Simulation summary

With r2SCAN, we obtain for tetragonal LaPd₂ZnAl in No. 129 a CIE L* of 82, a CIE 1976 a* coordinate of -6, a CIELAB yellow-blue coordinate b* of 12 and a metric chroma C*_ab of 13.

With r2SCAN, we obtain for tetragonal CeFeSi in No. 129 a CIE L* of 74, a CIE 1976 a* coordinate of 2, a CIELAB yellow-blue coordinate b* of 3 and a metric chroma C*_ab of 4.

With r2SCAN, we obtain for cubic MgZn₄Ge in No. 216 a CIE L* of 93, a CIE 1976 a* coordinate of -1, a CIELAB yellow-blue coordinate b* of 1 and a metric chroma C*_ab of 1.

Calculations on Pd4Pt4Zn in I4/mmm with r2SCAN yield a CIE L* of 87, a CIE 1976 a* coordinate of 1, a CIELAB yellow-blue coordinate b* of 5 and a metric chroma C*_ab of 5.

Calculations on Tm2Zn17 in R-3m with r2SCAN yield a CIE L* of 82, a CIE 1976 a* coordinate of 1, a CIELAB yellow-blue coordinate b* of -6 and a metric chroma C*_ab of 6.

With r2SCAN, we obtain for Y3Sc7Ni4 in C2/m a CIE L* of 77, a CIE 1976 a* coordinate of 0.00, a CIELAB yellow-blue coordinate b* of 3 and a metric chroma C*_ab of 3.

With r2SCAN, we obtain for TaNi4B2 in Cmmm a CIE L* of 83, a CIE 1976 a* coordinate of -1, a CIELAB yellow-blue coordinate b* of 6 and a metric chroma C*_ab of 6.

Calculations on tetragonal Ni₉Ga₂Sn in No. 123 with r2SCAN yield a CIE L* of 86, a CIE 1976 a* coordinate of -4, a CIELAB yellow-blue coordinate b* of 8 and a metric chroma C*_ab of 9.

Calculations on TaCu2Au3 in P4/mmm with r2SCAN yield a CIE L* of 82, a CIE 1976 a* coordinate of 5, a CIELAB yellow-blue coordinate b* of 10 and a metric chroma C*_ab of 11.

Calculations on hexagonal Ti₄CuGaN₂ in No. 187 with r2SCAN yield a CIE L* of 76, a CIE 1976 a* coordinate of -1, a CIELAB yellow-blue coordinate b* of -2 and a metric chroma C*_ab of 3.

Calculations on Cu3Te2S in Cmcm with r2SCAN yield a CIE L* of 63, a CIE 1976 a* coordinate of 3, a CIELAB yellow-blue coordinate b* of 9 and a metric chroma C*_ab of 10.

With r2SCAN, we obtain for tetragonal LaCu₂Ag₂ in No. 139 a CIE L* of 79, a CIE 1976 a* coordinate of 11, a CIELAB yellow-blue coordinate b* of 6 and a metric chroma C*_ab of 12.

With r2SCAN, we obtain for rhombohedral MgGa₁₂Al₆ in No. 148 a CIE L* of 97, a CIE 1976 a* coordinate of 0.00, a CIELAB yellow-blue coordinate b* of 0.00 and a metric chroma C*_ab of 0.00.

Calculations on Mg3ZnIn3 in Cmmm with r2SCAN yield a CIE L* of 90, a CIE 1976 a* coordinate of 3, a CIELAB yellow-blue coordinate b* of 0.00 and a metric chroma C*_ab of 3.

Calculations on monoclinic Sc₆AsS₅ in No. 12 with r2SCAN yield a CIE L* of 62, a CIE 1976 a* coordinate of 26, a CIELAB yellow-blue coordinate b* of 38 and a metric chroma C*_ab of 46.

Calculations on rhombohedral TlCa₃I₈ in No. 166 with r2SCAN+rVV10 yield a CIE L* of 39, a CIE 1976 a* coordinate of 0.00, a CIELAB yellow-blue coordinate b* of -6 and a metric chroma C*_ab of 6.